DFT results

- Sn2Ge3SeTe4 in Imm2, (100) surface, 6.3 Å film: TM ionization potential 4.51 eV
- SrScCuTe$_3$ (110) surface in Cmcm, slab thickness = 8.0 Å: r2SCAN meta-GGA ionization potential 4.69 eV
- InGa$_4$P$_5$ (11-20) surface in R3m, slab thickness = 3.9 Å: HSE06 hybrid DFT ionization potential 5.98 eV
- In$_2$PAs (110) surface in Pca2$_1$, slab thickness = 10.3 Å: AM05 ionization potential 4.51 eV
- AuAlS2 in P42/m, (101) surface, 4.2 Å film: mTASK ionization potential 5.92 eV
- Mg$_6$SSe$_5$ (010) surface in C2/m, slab thickness = 5.7 Å: GAM ionization potential 4.52 eV
- AlAs (110) surface, slab thickness = 6.0 Å: PBEsol+SOC ionization potential 5.37 eV [measured: AlAs (F-43m): ionisation energy = 6 eV]
- NaBa$_2$RuO$_6$, (110)-cut slab, approximately 12 Å thick, with C on the outermost O sites: HSE06 hybrid DFT ionization potential 5.98 eV
- W$_2$S$_2$SeTe in Cm, nanosheet, 2-layer stack: MS-B86bl (remark: doubtful) ionization potential 5.74 eV
- Mg2HgZnS4 in P3m1, (11-20) surface, 6.0 Å film: DFT (PBEsol) ionization potential 6.00 eV
- InAl$_2$As$_3$ (110) surface in Cmc2$_1$, slab thickness = 12.3 Å: WC ionization potential 5.13 eV
- LiScI4 in C2/m, sheet, 2 layers: rVV10 ionization potential 6.17 eV
- AgGaTe$_2$ (010) surface in P2$_1$/c, slab thickness = 8.2 Å: HSE06 hybrid DFT ionization potential 5.67 eV
- BaCuSb in P63/mmc, (11-20) surface, 4.5 Å film: N12 ionization potential 3.04 eV
- PdRuF6 in R-3, (10-10) surface, 5.8 Å film: DFT (PBEsol) ionization potential 6.98 eV
- Sn$_3$GeSSe$_7$ in Cm, nanosheet, 2-layer stack: rVV10 (remark: doubtful) ionization potential 5.99 eV
- YbBr$_2$ (010) surface in Pnnm, slab thickness = 10.1 Å: r2SCAN+D4 (remark: 4f levels left out) ionization potential 7.72 eV
- SnAu2F8 in P-1, sheet, 2 layers: HISS ionization potential 10.83 eV
- HfZrO$_4$ (110) surface in I4$_1$/amd, slab thickness = 5.3 Å: r2SCAN meta-GGA ionization potential 4.40 eV
- ZrS2Br2, sheet: DFT-LDA ionization potential 6.34 eV
- KCl$_2$ (010) surface in C2/m, slab thickness = 6.5 Å: TPSS ionization potential 5.68 eV
- SiTe$_2$, neutral vacancy on the Te sublattice (site 2 of 2) in a sheet, calculated in a cell of 24 atoms: HSE12 ionization potential 5.82 eV
- BiSeBr in P6$_3$mc, nanosheet, 3-layer stack: HSE06+D3 (remark: doubtful) ionization potential 7.02 eV
- HgZn$_4$S$_3$Te$_2$ (010) surface in Cm, slab thickness = 8.1 Å: optPBE-vdW ionization potential 5.76 eV
- SrNiF$_6$ (11-20) surface in R-3m, slab thickness = 10.7 Å: r2SCAN meta-GGA ionization potential 9.32 eV
- CdTiTeO$_6$ (11-20) surface in P312, slab thickness = 7.7 Å: DFT (PBEsol) ionization potential 7.38 eV
- WTe$_2$, Se replacing Te in a sheet, Se doping level: 12.5%: rMGGAC (remark: doubtful) ionization potential 5.01 eV
- orthorhombic CsMnO$_4$ (001) surface, slab thickness = 11.9 Å: DFT (PBEsol) ionization potential 7.26 eV
- CuF3, sheet: r2SCAN meta-GGA ionization potential 10.17 eV
- InGa$_4$NAs$_4$ (010) surface in Cm, slab thickness = 3.9 Å: r2SCAN meta-GGA ionization potential 5.60 eV
- CsNa2Bi in Fm-3m, (110) surface, 8.6 Å film: HSE06 hybrid DFT ionization potential 2.92 eV
- K$_3$NbSe$_2$Te$_2$ (110) surface in Fmm2, slab thickness = 12.1 Å: optPBE-vdW ionization potential 5.31 eV